Computed values

AgBaGa2Ir in P4/mmm by r2SCAN meta-GGA → incompressibility 80 GPa
elpasolite Br6Cs2LiY by r²SCAN+rVV10 → 5p-projected electron count per Cs site in the occupied bands 6.0, normalized first moment of the occupied Cs 5p projected density of states about the VBM -6.51 eV, 4d-projected electron count per Y site in the occupied bands 1.7, 4p-projected electron count per Br site in the occupied bands 5.6, normalized first moment of the occupied Br 4p projected density of states about the VBM -1.22 eV